DFT results

compound & system & theory & remark & energy of mixing from Hf3ZrSe8 and ZrSn3Se8 as such sheets [meV/atom] \\
\hline
HfZrSn2Se8 & sheet & HSE06 & doubtful: it includes the strain energy of another functional's geometry & 22.19 \\